Simulation summary

With DFT-r2SCAN, we obtain for a neutral Co vacancy in Zr4CoGa (P4/mcc) (24-atom cell, from the pure elements) a formation energy of 1.8 eV. With DFT-PBEsol, we obtain for SrLa5Au6 (Cmmm) a calculated band gap of 0.0 eV. With DFT-r2SCAN, we obtain for Sn_Ga (4-fold site) in Ba6Ga5N (R-3c) (1/10 substitution) a substitution energy of -0.3 eV. Calculations on Nb_Zr in ZrMoSi4C6 (Pmm2) (1/4 substitution) with OFR2 yield a density of states within about 0.4 eV of the Fermi level of 0.227 states/eV per atom. With PET-OMAD-S+D3(BJ) (machine-learned potential), we obtain for Be2Zn4TeSe5 (Cm) a bulk modulus of 68 GPa. With DFT-HSE06, we obtain for the (110) surface of Ta3Mo3C4 (P4mm) (8.8 Å film) a work function of 3.8 eV. With DFT-PBEsol, we obtain for the (001) surface of Fe2Pt2Ni5 (C2/m) (12.5 Å film) a density of states within about 0.2 eV of the Fermi level of 1.072 states/eV per atom, a spin polarisation near the Fermi level of -64.52 % and a largest spin moment on one atom of 2.942 μB. With DFT-r2SCAN, we obtain for Ga substituting for Al (site 1 of 4) in AgAl7 (R-3m) (1 in 28) a substitution energy of 0.2 eV. Calculations on Al substituting for Hg (site 2 of 2) in Cd3Hg2ZnSe6 (Pm) (1 in 4) with r²SCAN+D3(BJ)+SOC yield a calculated widest gap near the Fermi level of 0.434 eV and a calculated gap between filled and empty levels of 0.000 eV. Calculations on Cu_i⁰ in Fr2NiCl6 (Fm-3m) (calculated in a cell of 36 atoms) with PBEsol+SOC (remark: doubtful: the moment doesn't fit the electron count, so bands are partly filled on this k-mesh) yield a net spin moment of the cell of 2.232 μB, a largest spin moment on one atom of 0.483 μB and a largest orbital moment on one atom, in size of 0.110 μB. Calculations on a 2D slab of Zr4SnSe10 (C2/m) (2 layers thick) with BEEF-vdW yield an ionization energy of 6.0 eV. With DFT-PBEsol, we obtain for Cl_Te (site 1 of 2) in Sc8Bi3AsTe4 (R-3m) (1/8 substitution) a density of states within about 0.4 eV of the Fermi level of 0.542 states/eV per atom. Calculations on double perovskite Rb2NaInF6 with DFT-HSE06 yield a calculated widest gap near the Fermi level of 7.781 eV and a calculated gap between filled and empty levels of 7.781 eV. Calculations on GaAl4P2As3 (I-4m2) with DFT-HSE06 yield a volume of 22 Å³ per atom. Calculations on the (001) facet of LiCrGe2O6 (C2/c) (d_slab = 10.2 Å) with BEEF-vdW yield an ionization energy of 6.0 eV. Calculations on CaPt6B2 (P6/mmm) with PET-OMat-S (machine-learned potential) (remark: without LO-TO splitting) yield a highest zone-center phonon of 620 cm⁻¹.